Crystal, Space group, System, Functional, Remark, Electron affinity [eV], lab value
SnSi3, R3m, "(11-20) surface, 6.0 Å film, hydrogen-capped", WC, -, 3.35, -
hexagonal CdTe(11-20) slab, -, 7.0 Å slab, RPBE+D3, -, 3.58, "CdTe (zinc blende, F-43m): electron affinity 4.3 eV"
In3Al2P5, R3m, "(11-20) surface, 4.1 Å film", DFT (PBE), -, 3.65, -
ordered InTe₀.₅Se₀.₂₅S₀.₂₅, No. 6, "2D sheet, 2 layers thick", PBE+D3(BJ), -, 4.37, -
InGa2Al2Sb5, R3m, "(11-20) surface, 8.9 Å film", HSEsol, -, 3.84, -
HgP4, P21/c, "(010) surface, 15.6 Å film", HSE06@PBE, -, 4.19, -
InS, No. 194, "2D sheet, 2 layers thick", PBE+D3, -, 4.50, -
pyrite-type PtP₂(001) slab, No. 205, 5.7 Å slab, SCAN, -, 4.98, -
CaMgTe₂(11-20) slab, No. 156, 11.8 Å slab, HSE06 hybrid DFT, -, 2.60, -
ordered AlP₀.₅As₀.₅(100) slab, No. 115, 9.9 Å slab, PBE+D3, -, 4.59, -
AgAlCl4, C2/m, "sheet, 2 layers", PBE+D3(BJ), -, 3.39, -
Cu2InGaO4, P-3m1, "(10-10) surface, 13.6 Å film", revPBE+D3(BJ), -, 4.41, -
Th2CeO6, Immm, "(001) surface, 11.7 Å film", r²SCAN+D4, -, 2.66, -
HfGeO₄(100) slab, No. 65, 16.5 Å slab, BLYP, -, 6.69, -
ordered In₀.₅Al₀.₅P(100) slab, No. 31, 8.0 Å slab, HSE06 hybrid DFT, -, 3.42, -
Na₃AsS₄(001) slab, No. 114, 14.4 Å slab, HSE06@PBE, -, 3.87, -
cubic Ag₂O(111) slab, -, 8.2 Å slab, HSE06+D3(BJ), -, 4.02, -
CaGa₂As₂(11-20) slab, No. 166, 8.1 Å slab, HSE06 hybrid DFT, -, 3.19, -
ordered Mg₀.₂₅Zn₀.₇₅O(010) slab, No. 8, 6.5 Å slab, HSE06@PBE, -, 3.83, -
CrSiTe₃, No. 148, "2D sheet, 2 layers thick", DFT (PBE), -, 4.45, -
LiMgAs(110) slab, No. 216, 11.0 Å slab, r2SCAN meta-GGA, -, 2.88, -
In₂GaSb₃(100) slab, No. 119, 9.2 Å slab, r2SCAN meta-GGA, -, 4.05, -
CsCl-type KCl(110) slab, -, 10.8 Å slab, HSE06@PBE, -, 1.13, "KCl (Fm-3m): electron affinity 0.38 eV (single crystal, additively coloured crystal with K colloids, 300-450 C, assuming metal work function 2.2 eV, electronic conductivity temperature dependence)"
InSb₃S₃Te₃, -, 2D sheet, DFT (PBE), doubtful, 4.83, -